First-principles data

Calculations on monoclinic CrFe2Rh2 in No. 15 with r2SCAN meta-GGA yield a magnetic moment of 0.75 μB/atom.

Calculations on rhombohedral Sr2HgOsO6 in No. 146 with r2SCAN meta-GGA yield a magnetic moment of 0.00 μB/atom.

With r2SCAN+U, we obtain for BaFeRhO6 in P312 a magnetic moment of 0.00 μB/atom.

With r2SCAN meta-GGA, we obtain for orthorhombic GaAm3O6 in No. 36 a magnetic moment of 1.80 μB/atom.

With r2SCAN meta-GGA, we obtain for hexagonal GdCu2Zn3 in No. 191 a magnetic moment of 0.00 μB/atom.

Calculations on monoclinic Fe10O9F11 in No. 6 with r2SCAN+U yield a magnetic moment of 0.03 μB/atom.

With r2SCAN+U, we obtain for Fe3V(PO4)4 in Pm a magnetic moment of 0.00 μB/atom.

With r2SCAN+rVV10, we obtain for triclinic Hg2TaV2S6 in No. 2 a magnetic moment of 0.32 μB/atom.

Calculations on monoclinic Rb2Bi2USe6 in No. 12 with r2SCAN+rVV10 yield a magnetic moment of 0.00 μB/atom.

Calculations on trigonal Ce2H2I3Cl in No. 156 with r2SCAN+rVV10 yield a magnetic moment of 0.00 μB/atom.

Calculations on rhombohedral Rb4CeAc3S8 in No. 166 with r2SCAN+rVV10 yield a magnetic moment of 0.06 μB/atom.

With r2SCAN meta-GGA, we obtain for rock salt VN a magnetic moment of 0.00 μB/atom.

Calculations on cubic V3AuN in No. 221 with r2SCAN meta-GGA yield a magnetic moment of 0.00 μB/atom.

With r2SCAN+U, we obtain for rhombohedral RbK2PuI6 in No. 146 a magnetic moment of 0.50 μB/atom.

With r2SCAN meta-GGA, we obtain for rhombohedral TiCu9In2 in No. 166 a magnetic moment of 0.00 μB/atom.

With r2SCAN meta-GGA, we obtain for Li2PbCuF8 in Cmmm a magnetic moment of 0.00 μB/atom.

Calculations on tetragonal BiU3O4 in No. 123 with r2SCAN+U yield a magnetic moment of 0.92 μB/atom.

With r2SCAN meta-GGA, we obtain for tetragonal BaFe8As4 in No. 87 a magnetic moment of 0.00 μB/atom.

With r2SCAN+U, we obtain for monoclinic K2PuSnBr8 in No. 10 a magnetic moment of 0.00 μB/atom.

Calculations on monoclinic MnIn2SbSe6 in No. 15 with r2SCAN+rVV10 yield a magnetic moment of 0.40 μB/atom.

Calculations on trigonal TlMnScF6 in No. 149 with r2SCAN+U yield a magnetic moment of 0.56 μB/atom.

With r2SCAN meta-GGA, we obtain for Sc4In3 in R-3 a magnetic moment of 0.00 μB/atom.

With r2SCAN meta-GGA, we obtain for rhombohedral Fe6CoNi in No. 166 a magnetic moment of 2.38 μB/atom.

Calculations on Cs3Rb2OsO6 in C2/m with r2SCAN meta-GGA yield a magnetic moment of 0.08 μB/atom.

Calculations on cubic Cs4KZn3F12 in No. 229 with r2SCAN meta-GGA yield a magnetic moment of 0.05 μB/atom.

Calculations on Fe3NiRh12 in P4/mmm with r2SCAN meta-GGA yield a magnetic moment of 0.43 μB/atom.

Calculations on Ag4Br2Cl2F in C2/m with r2SCAN+rVV10 yield a magnetic moment of 0.10 μB/atom.

Calculations on cubic Gd2MgTl in No. 225 with r2SCAN meta-GGA yield a magnetic moment of 0.00 μB/atom.

With r2SCAN meta-GGA, we obtain for monoclinic Eu(OH)2·H2O in No. 11 a magnetic moment of 0.88 μB/atom.

With r2SCAN meta-GGA, we obtain for hexagonal Ca5V3O13 in No. 176 a magnetic moment of 0.00 μB/atom.

With r2SCAN+U, we obtain for trigonal BaFeAtO6 in No. 149 a magnetic moment of 0.00 μB/atom.

With r2SCAN meta-GGA, we obtain for monoclinic RbPuO(AsO4) in No. 15 a magnetic moment of 0.50 μB/atom.